Calculated properties

When Pca2₁ Hf<sub>0.5</sub>Zr<sub>0.5</sub>O<sub>2</sub> with 6.25% Ca on cation sites, compensated by vacancies on 3.12% of O sites (film orientation (001), biaxial strain +2%, one Hf<sub>15</sub>Zr<sub>15</sub>Ca<sub>2</sub>O<sub>62</sub> SQS, switching path: uniform, via Pbcm, oxygen through the cation planes) is calculated with r2SCAN+rVV10 (remark: this method missed its lab check; real films switch at far lower fields), the intrinsic coercive field from the maximum slope of the switching path, forward is 17.4 MV/cm and the theoretical intrinsic coercivity from the steepest slope of the polarization-reversal path, backward is 17.3 MV/cm.